According to DFT-r2SCAN, an Al2(CN2)3(11-20) slab (R-3c) (top layer CN4, then 2 C) has an outward shift δz of outer C atoms with respect to mid-slab of 0.03 Å and an outward shift δz of outer N atoms with respect to mid-slab of -0.01 Å.
At the DFT-r2SCAN level, a SrBiTaO6(10-10) slab (P-31c) (top layer Bi (out of BiTa), then half a plane of O, half a plane of O, Ta (out of BiTa) and Sr2O4) shows an outward shift δz of outer Bi atoms with respect to mid-slab of 0.01 Å.
At the DFT-r2SCAN level, a CeNiGa2(131) slab (Cmmm) (top layer Ni, then Ga) shows an outward shift δz of outer Ni atoms with respect to mid-slab of -0.57 Å.
At the DFT-r2SCAN level, a MoSi2(001) slab (Pnma) (top layer Mo, then Si) shows an outward shift δz of outer Mo atoms with respect to mid-slab of -0.11 Å.
According to DFT-r2SCAN, the (001) surface of Zr6Rh2N (C2/m) (ending in Zr over Rh) has an outward shift δz of outer Zr atoms with respect to mid-slab of -0.26 Å.
At the r2SCAN+rVV10 level, a Ge2SiS4(010) slab (P2_1/c) (top layer S, then 2 S) shows an outward shift δz of outer S atoms with respect to mid-slab of 0.03 Å.
According to DFT-r2SCAN, the (310) surface of Sr3Hg2 (P4/mbm) (ending in Hg over Sr) has an outward shift δz of outer Hg atoms with respect to mid-slab of -0.32 Å.
At the DFT-r2SCAN level, a GdRhIn2(100) slab (Cmcm) (top layer GdRhIn2, then GdRhIn2) shows an outward shift δz of outer Gd atoms with respect to mid-slab of -0.17 Å, an outward shift δz of outer Rh atoms with respect to mid-slab of -0.14 Å and an outward shift δz of outer In atoms with respect to mid-slab of 0.10 Å.
At the DFT-r2SCAN level, a Cu5Sn2S7(001) slab (C2) (top layer half a plane of Cu, then S) shows an outward shift δz of outer Cu atoms with respect to mid-slab of -0.89 Å.
At the DFT-r2SCAN level, an InRu2O6(0001) slab (P-3m1) (top layer In, then 3 O) shows an outward shift δz of outer In atoms with respect to mid-slab of -0.08 Å.
According to DFT-r2SCAN, the (001) surface of Ti2NiP5 (Pnma) (ending in P over P and Ti) has an outward shift δz of outer P atoms with respect to mid-slab of -0.48 Å.
At the DFT-r2SCAN level, a Pb2MoO5(100) slab (C2/m) (top layer O, then Mo) shows an outward shift δz of outer O atoms with respect to mid-slab of -0.22 Å.